DFT results

DFT (r2SCAN) run on AlGaBiYO₆ in P2₁, (001)-oriented surface finished: surface energy per unit area = 0.83 J/m2
DFT (r2SCAN) run on ordered CdSe₀.₅S₀.₅ in P4̄m2, (110)-oriented surface finished: surface energy per unit area = 0.53 J/m2
DFT (r2SCAN) run on PdF2 in Pa-3, (111) surface finished: surface energy per unit area = 0.76 J/m2
DFT (r2SCAN) run on Mg3Rh4Al in Im-3m, (211) surface finished: surface energy per unit area = 2.09 J/m2
r2SCAN+rVV10 run on Sn3As3P in I213, (110) surface (remark: perhaps lowered by a distortion) finished: surface energy per unit area = 0.83 J/m2
DFT (r2SCAN) run on Pb₂Pd₃S₂ in R3̄m, (0001)-oriented surface finished: surface energy per unit area = 0.42 J/m2
r2SCAN+rVV10 run on SnAu₃RbSi₂Te₆ in P3, (101̄0)-oriented surface finished: surface energy per unit area = 0.25 J/m2
DFT (r2SCAN) run on BaCu3AuTe2 in P21/m, (103) surface finished: surface energy per unit area = 0.46 J/m2
r2SCAN+rVV10 run on RhBiSe in Pbca, (001)-oriented surface finished: surface energy per unit area = 0.86 J/m2
DFT (r2SCAN) run on ZrHf₂N₄ in Cmcm, (001)-oriented surface (remark: may be polar) finished: surface energy per unit area = 1.89 J/m2
DFT (r2SCAN) run on TaSc₄N₅ in C2/m, (101)-oriented surface finished: surface energy per unit area = 1.51 J/m2
DFT (r2SCAN) run on SnRhSbO₆ in P4₂nm, (110)-oriented surface finished: surface energy per unit area = 1.39 J/m2
DFT (r2SCAN) run on PbPdTi in Fmm2, (110)-oriented surface finished: surface energy per unit area = 1.42 J/m2
DFT (r2SCAN) run on Mn₃CoN₄ in C2/m, (311̄)-oriented surface finished: surface energy per unit area = 0.98 J/m2
DFT (r2SCAN) run on GaZnAs₃ in Pnn2, (011)-oriented surface (remark: may be polar) finished: surface energy per unit area = 0.65 J/m2
r2SCAN+rVV10 run on CdCaSeS in R3m, (101̄1)-oriented surface finished: surface energy per unit area = 0.82 J/m2